Computed values

According to DFT-r2SCAN, Sn substituting for Pt in Pt3Al (space group Pm-3m) (1 in 24) has a lattice parameter a of 3.905 angstrom, an average distance from the dopant site to its 12 nearest neighbors of 2.803 angstrom and a ΔV/V (per-atom volumes) of 1.202 %. At the r2SCAN-L level, a S-on-O substitution in Cs₃TeO₃F₃ (space group R3, #146) (1 in 9) (remark: doubtful: it includes the strain energy of another functional's geometry) shows a substitutional energy of 1.9 eV.